With rev-vdW-DF2, we obtain for CH3CCH3(ads) on CoSi(100) with Co/Si termination a shortest C–Co bond length between adsorbate and surface of 2.05 Å, a shortest H–Co bond length between adsorbate and surface of 1.73 Å, a shortest C–Si bond length between adsorbate and surface of 1.89 Å, a maximum C-H bond length within the adsorbate of 1.19 Å and a maximum C-C bond length within the adsorbate of 1.51 Å.
Calculations on CH3CCHC(CH3)O(ads) on CoAl(110) with Al/Co termination with rev-vdW-DF2 yield a shortest C–Co bond length between adsorbate and surface of 1.89 Å, a shortest C–Al bond length between adsorbate and surface of 2.18 Å, a shortest O–Al bond length between adsorbate and surface of 1.89 Å, a shortest O–Co bond length between adsorbate and surface of 2.02 Å, a maximum C-C bond length within the adsorbate of 1.54 Å and a C–O bond length in the adsorbate of 1.39 Å.
With rev-vdW-DF2, we obtain for CH3N(C)CHCO adsorbed on the Co(0001) surface a shortest C–Co bond length between adsorbate and surface of 1.87 Å, a shortest O–Co bond length between adsorbate and surface of 2.08 Å, a maximum C-N bond length within the adsorbate of 1.46 Å, an adsorbate C–C bond length of 1.39 Å and a C–O bond length in the adsorbate of 1.34 Å.